| Formula | Symmetry | Functional | Remark | Result |
|---|---|---|---|---|
| TaP | I41md | PBEsol on rescaled r²SCAN geometries | not checked against measurements | bulk ballistic conductance per area at 300 K (along [1-10]) 0.0543 ×10¹⁵ S/m² |
| Os | P63/mmc | PBEsol + non-self-consistent spin-orbit coupling on rescaled r²SCAN geometries | not checked against measurements | bulk ballistic conductance per area at 300 K (along [2-1-10]) 1.13 ×10¹⁵ S/m² |